According to HISS, an O vacancy with 2 neighboring O replaced by 2 N, near the a-Al2O3/a-InGaZn4O7 interface (0.1 Å deep in a-Al2O3, measured from interface 1) (remark: one site in one model; the defect moves or rebonds away from this site; includes a wider rearrangement of the stack; the same calculation in HSE06 missed its lab check) has a transition level above valence band of amorphous InGaZn4O7 (+4/+3) of 1.87 eV and a transition level above valence band of amorphous InGaZn4O7 (+3/0) of 2.47 eV.